DFT results

We ran harmonic transition-state theory on optB88-vdW//rev-vdW-DF2 on the reaction Ru(PhEt)(chd)* → Ru(PhEt)* + chd* on Ru(0001) precovered with 5.0 H per nm² (1.59 nm² cell, PhEt: ethylbenzene, chd: 1,3-cyclohexadiene) (remark: the same calculation in rev-vdW-DF2 missed its lab check on clean surfaces' barriers; the search may have missed a lower arrangement of the layer; no saddle, and the path may rise further; may be too fast, as any rise to the separated fragments isn't counted) and found that its lg(k_fwd/s⁻¹) at 200 °C is -18.2, its lg(k_fwd/s⁻¹) at 300 °C is -12.9, its lg(k_fwd/s⁻¹) at 400 °C is -9.1 and its log10 γ (reaction probability per gas-phase collision with the surface, no blocking by the layer, 300 °C) is -15.1.
We ran harmonic transition-state theory on RPBE//rev-vdW-DF2 on the elementary step CH2CHCH2O* + * → CH2CHCH2* + O* on Rh(111) and found that its lg(k_fwd/s⁻¹) at 200 °C is 6.6, its lg(k_fwd/s⁻¹) at 300 °C is 7.8, its lg(k_fwd/s⁻¹) at 400 °C is 8.6 and its log10 of the reverse rate coefficient in s⁻¹ per surface site at 300 °C, for unit coverages of the reacting species is 0.7.
We ran harmonic transition-state theory on optB88-vdW//rev-vdW-DF2 on the reaction H2* + F* → HF* + H* on Si-terminated C49-TiSi2(021) (axes a < c < b) (remark: the same calculation in rev-vdW-DF2 missed its lab check on barriers) and found that its log10 of the forward rate coefficient in s⁻¹ per surface site at 200 °C, for unit coverages of the reactants is -3.9, its log10 of the forward rate coefficient in s⁻¹ per surface site at 300 °C, for unit coverages of the reactants is -1.6, its log10 of the forward rate coefficient in s⁻¹ per surface site at 400 °C, for unit coverages of the reactants is 0.0 and its log10 of the reverse rate coefficient in s⁻¹ per surface site at 300 °C, for unit coverages of the reacting species is 8.2.
When dissociation of adsorbed SiI3 into SiI2* and I* on Si-terminated CoSi2(111) is calculated with harmonic transition-state theory on rev-vdW-DF2 (remark: this method missed its lab check on barriers), the lg(k_fwd/s⁻¹) at 200 °C is 11.9, the lg(k_fwd/s⁻¹) at 300 °C is 12.0, the lg(k_fwd/s⁻¹) at 400 °C is 12.0 and the log10 of the reverse rate coefficient in s⁻¹ per surface site at 300 °C, for unit coverages of the reacting species is 8.3.
We ran harmonic transition-state theory on optB88-vdW//rev-vdW-DF2 on the reaction Mo(N(CH3)2)4* → Mo(N(CH3)2)3* + N(CH3)2* on Si-terminated tetragonal MoSi2(112) (remark: the same calculation in rev-vdW-DF2 missed its lab check on barriers; the path may rise further; the barrier may be too low, as DFT didn't follow the whole path; only an estimate, as no saddle converged) and found that its lg(k_fwd/s⁻¹) at 200 °C is 7.6, its lg(k_fwd/s⁻¹) at 300 °C is 8.4, its lg(k_fwd/s⁻¹) at 400 °C is 9.0, its log10 of the reverse rate coefficient in s⁻¹ per surface site at 300 °C, for unit coverages of the reacting species is -21.3 and its log10 of the fraction of gas-phase collisions with the surface that lead to reaction at 300 °C is 0.0.
When the reaction Ir(C2H4)2(acac)* + O* → Ir(CH3C(O)CC(CH3)O)(C2H4)2* + OH* on Ir(211) (acac: acetylacetonate) is calculated with harmonic transition-state theory on RPBE//rev-vdW-DF2, the log10 of the forward rate coefficient in s⁻¹ per surface site at 200 °C, for unit coverages of the reactants is -1.1, the log10 of the forward rate coefficient in s⁻¹ per surface site at 300 °C, for unit coverages of the reactants is 1.3, the log10 of the forward rate coefficient in s⁻¹ per surface site at 400 °C, for unit coverages of the reactants is 3.1 and the log10 of the reverse rate coefficient in s⁻¹ per surface site at 300 °C, for unit coverages of the reacting species is -9.5.
We ran harmonic transition-state theory on r2SCAN+rVV10//rev-vdW-DF2 on dissociation of adsorbed CH3C(CH)CH2 into CH3C(C)CH2* and H* on Al-terminated RuAl(100) (remark: the same calculation in rev-vdW-DF2 missed its lab check on barriers) and found that its lg(k_fwd/s⁻¹) at 200 °C is 1.7, its lg(k_fwd/s⁻¹) at 300 °C is 3.6, its lg(k_fwd/s⁻¹) at 400 °C is 5.0 and its log10 of the reverse rate coefficient in s⁻¹ per surface site at 300 °C, for unit coverages of the reacting species is 7.1.
When the reaction Mo(N(CH3)2)2* → Mo(N(CH3)2)* + N(CH3)2* on Si-terminated Mo3Si(110) is calculated with harmonic transition-state theory on optB88-vdW//rev-vdW-DF2 (remark: the same calculation in rev-vdW-DF2 missed its lab check on barriers), the lg(k_fwd/s⁻¹) at 200 °C is 7.8, the lg(k_fwd/s⁻¹) at 300 °C is 9.0, the lg(k_fwd/s⁻¹) at 400 °C is 9.8 and the log10 of the reverse rate coefficient in s⁻¹ per surface site at 300 °C, for unit coverages of the reacting species is 11.8.
We ran harmonic transition-state theory on RPBE//rev-vdW-DF2 on direct CO dissociation (CO* → C* + O*) on O-covered Mo(110) with 10.7 O adatoms per nm² before reaction (surface cell area 1.12 nm²) (remark: the layer has a lower arrangement that the search missed; the layer rearranges into a higher form than its reference, and a lower one may exist) and found that its lg(k_fwd/s⁻¹) at 200 °C is -5.8, its lg(k_fwd/s⁻¹) at 300 °C is -2.8, its lg(k_fwd/s⁻¹) at 400 °C is -0.7 and its log10 of the reverse rate coefficient in s⁻¹ per surface site at 300 °C, for unit coverages of the reacting species is -9.2.
We ran harmonic transition-state theory on rev-vdW-DF2 on the ligand dissociation step Al(CH3CH(CH3)O)(C2H5)_ads → Al(C2H5)_ads + CH3CH(CH3)O_ads on the Al-terminated Al3Ti(110) slab (remark: this method missed its lab check on barriers; the saddle has no imaginary mode on a rigid slab) and found that its lg(k_fwd/s⁻¹) at 200 °C is 7.2, its lg(k_fwd/s⁻¹) at 300 °C is 8.1, its lg(k_fwd/s⁻¹) at 400 °C is 8.8 and its log10 of the reverse rate coefficient in s⁻¹ per surface site at 300 °C, for unit coverages of the reacting species is 10.7.
When CH2CCH2(ads) → CH2C(ads) + CH2(ads) on δ-Ni2Si(100) with Ni termination, axes b < a < c is calculated with harmonic transition-state theory on RPBE//rev-vdW-DF2, the lg(k_fwd/s⁻¹) at 200 °C is 1.5, the lg(k_fwd/s⁻¹) at 300 °C is 3.4, the lg(k_fwd/s⁻¹) at 400 °C is 4.7, the log10 of the reverse rate coefficient in s⁻¹ per surface site at 300 °C, for unit coverages of the reacting species is 7.0 and the log10 of the fraction of gas-phase collisions with the surface that lead to reaction at 300 °C is -6.7.
We ran harmonic transition-state theory on rev-vdW-DF2 on the surface reaction SiClCH3(a) → SiCH3(a) + Cl(a) on the Si termination of TiSi(210) (unit cell axes b < c < a) (remark: this method missed its lab check on barriers) and found that its lg(k_fwd/s⁻¹) at 200 °C is 10.2, its lg(k_fwd/s⁻¹) at 300 °C is 10.7, its lg(k_fwd/s⁻¹) at 400 °C is 11.0 and its log10 of the reverse rate coefficient in s⁻¹ per surface site at 300 °C, for unit coverages of the reacting species is 12.0.